DFT results

crystal; space group; theory; result
Cu3ZnCr4O12; Im-3, No. 204; r2SCAN+U; "Vzz(Cu) -10.9 ×10²¹ V/m²; ηQ(Cu) 0.25; magnitude of the Cu quadrupole coupling constant 57.8 MHz; position of the highest-frequency peak in the copper NQR spectrum 29.2 MHz; Vzz(Zn) 0.00 ×10²¹ V/m²; Vzz(Cr) 0.07 ×10²¹ V/m²"
orthorhombic LaTiO3; -; r2SCAN+U; "Vzz(La) -10.6 ×10²¹ V/m²; ηQ(La) 0.64; magnitude of the La quadrupole coupling constant 52.7 MHz; position of the highest-frequency peak in the lanthanum NQR spectrum 10.8 MHz; Vzz(Ti) 5.76 ×10²¹ V/m²; ηQ(Ti) 0.92"
AuGeF6; P-1; r2SCAN+rVV10; "Vzz(Ge) -10.3 ×10²¹ V/m²; ηQ(Ge) 0.04; magnitude of the Ge quadrupole coupling constant 48.7 MHz; position of the highest-frequency peak in the germanium NQR spectrum 8.11 MHz"
NaLiCO3; P-62m; r²SCAN; "Vzz(Na) 1.46 ×10²¹ V/m²; ηQ(Na) 0.42; magnitude of the Na quadrupole coupling constant 3.67 MHz; position of the highest-frequency peak in the sodium NQR spectrum 1.89 MHz; Vzz(Li) -0.185 ×10²¹ V/m²; ηQ(Li) 0.33"
CoNb4S8; P63/mmc, No. 194; r²SCAN; "Vzz(Co) 4.43 ×10²¹ V/m²; ηQ(Co) 0.00; magnitude of the Co quadrupole coupling constant 45.0 MHz; position of the highest-frequency peak in the cobalt NQR spectrum 9.63 MHz"
Sr3NiRhO6; R-3c; r2SCAN+U; "Vzz(Sr) 4.09 ×10²¹ V/m²; ηQ(Sr) 0.70; magnitude of the Sr quadrupole coupling constant 30.2 MHz; position of the highest-frequency peak in the strontium NQR spectrum 4.82 MHz; Vzz(Ni) 5.44 ×10²¹ V/m²; ηQ(Ni) 0.41"
Tl5SbS4Cl2; Amm2, No. 38; r2SCAN+rVV10; "Vzz(Sb) -2.51 ×10²¹ V/m²; ηQ(Sb) 0.36; magnitude of the Sb quadrupole coupling constant 32.9 MHz; position of the highest-frequency peak in the antimony NQR spectrum 9.63 MHz; Vzz(Cl) -3.23 ×10²¹ V/m²; ηQ(Cl) 0.19"
Zr2Fe3Rh; P63/mmc, No. 194; r²SCAN; "Vzz(Zr) -0.23 ×10²¹ V/m²; ηQ(Zr) 0.00; magnitude of the Zr quadrupole coupling constant 0.960 MHz; position of the highest-frequency peak in the zirconium NQR spectrum 0.288 MHz; Vzz(Fe) -3.27 ×10²¹ V/m²; ηQ(Fe) 0.37"
Ag2ZnSn; P4/mmm, No. 123; r²SCAN; "Vzz(Ag) 2.19 ×10²¹ V/m²; ηQ(Ag) 0.00; Vzz(Zn) -1.67 ×10²¹ V/m²; ηQ(Zn) 0.00; magnitude of the Zn quadrupole coupling constant 4.93 MHz; position of the highest-frequency peak in the zinc NQR spectrum 1.48 MHz"
Sr2Mg(BO3)2; R-3m, No. 166; r²SCAN; "Vzz(O) -5.94 ×10²¹ V/m²; ηQ(O) 0.67; magnitude of the O quadrupole coupling constant 3.68 MHz; position of the highest-frequency peak in the oxygen NQR spectrum 1.03 MHz"
Y2HgI6; P-31m, No. 162; r2SCAN+rVV10; "Vzz(Y) -0.54 ×10²¹ V/m²; ηQ(Y) 0.00; Vzz(I) -16.2 ×10²¹ V/m²; ηQ(I) 0.03; magnitude of the I quadrupole coupling constant 270 MHz; position of the highest-frequency peak in the iodine NQR spectrum 81.0 MHz"
ScZrCo; Cmc21, No. 36; r²SCAN; "Vzz(Sc) -1.73 ×10²¹ V/m²; ηQ(Sc) 0.94; magnitude of the Sc quadrupole coupling constant 9.23 MHz; position of the highest-frequency peak in the scandium NQR spectrum 1.79 MHz; Vzz(Zr) 7.78 ×10²¹ V/m²; ηQ(Zr) 0.37"
C11H12O7S; P21/m, No. 11; r2SCAN+rVV10; "Vzz(S) -21.0 ×10²¹ V/m²; ηQ(S) 0.46; magnitude of the S quadrupole coupling constant 35.2 MHz; position of the highest-frequency peak in the sulfur NQR spectrum 18.2 MHz"
AgIrAsO6; P-31c, No. 163; r²SCAN; "Vzz(O) -9.67 ×10²¹ V/m²; ηQ(O) 0.46; magnitude of the O quadrupole coupling constant 5.99 MHz; position of the highest-frequency peak in the oxygen NQR spectrum 1.73 MHz"
KLiBiF6; P-31c, No. 163; r²SCAN; "Vzz(K) -1.00 ×10²¹ V/m²; ηQ(K) 0.00; magnitude of the K quadrupole coupling constant 1.46 MHz; position of the highest-frequency peak in the potassium NQR spectrum 0.730 MHz; Vzz(Li) -0.042 ×10²¹ V/m²; ηQ(Li) 0.00"
NaCuF3; P21/c; r2SCAN+U; "Vzz(Na) -0.59 ×10²¹ V/m²; ηQ(Na) 0.82; magnitude of the Na quadrupole coupling constant 1.48 MHz; position of the highest-frequency peak in the sodium NQR spectrum 0.816 MHz"
Ta2Zn3Al; P63/mmc, No. 194; r²SCAN; "Vzz(Ta) -2.28 ×10²¹ V/m²; ηQ(Ta) 0.00; magnitude of the Ta quadrupole coupling constant 175 MHz; position of the highest-frequency peak in the tantalum NQR spectrum 37.5 MHz; Vzz(Zn) 3.02 ×10²¹ V/m²; ηQ(Zn) 0.36"
La4AsPSe2; P2/m; r2SCAN+rVV10; "Vzz(As) 1.08 ×10²¹ V/m²; ηQ(As) 0.06; magnitude of the As quadrupole coupling constant 8.10 MHz; position of the highest-frequency peak in the arsenic NQR spectrum 4.05 MHz; Vzz(P) 0.45 ×10²¹ V/m²; ηQ(P) 0.10"
Pd4Sb; Cmmm, No. 65; r²SCAN; "Vzz(Sb) -4.48 ×10²¹ V/m²; ηQ(Sb) 0.52; magnitude of the Sb quadrupole coupling constant 58.9 MHz; position of the highest-frequency peak in the antimony NQR spectrum 16.9 MHz"
KNaRuF6; P-31c, No. 163; r²SCAN; "Vzz(F) 13.6 ×10²¹ V/m²; ηQ(F) 0.36"
YZrSb2; R-3m, No. 166; r2SCAN+rVV10; "Vzz(Sb) -0.96 ×10²¹ V/m²; ηQ(Sb) 0.00; magnitude of the Sb quadrupole coupling constant 12.6 MHz; position of the highest-frequency peak in the antimony NQR spectrum 3.78 MHz"
Sr4AlNbO8; P21/c, No. 14; r²SCAN; "Vzz(Al) 1.54 ×10²¹ V/m²; ηQ(Al) 0.82; magnitude of the Al quadrupole coupling constant 5.45 MHz; position of the highest-frequency peak in the aluminum NQR spectrum 1.48 MHz; Vzz(Nb) 2.44 ×10²¹ V/m²; ηQ(Nb) 0.46"
Ti5Co4Ga; P4/mmm, No. 123; r²SCAN; "Vzz(Ga) -3.54 ×10²¹ V/m²; ηQ(Ga) 0.00; magnitude of the Ga quadrupole coupling constant 14.7 MHz; position of the highest-frequency peak in the gallium NQR spectrum 7.33 MHz"
La3CSb; P63/mmc, No. 194; r2SCAN+rVV10; "Vzz(La) 10.3 ×10²¹ V/m²; ηQ(La) 0.42; magnitude of the La quadrupole coupling constant 51.2 MHz; position of the highest-frequency peak in the lanthanum NQR spectrum 10.8 MHz; Vzz(C) -0.11 ×10²¹ V/m²; ηQ(C) 0.00"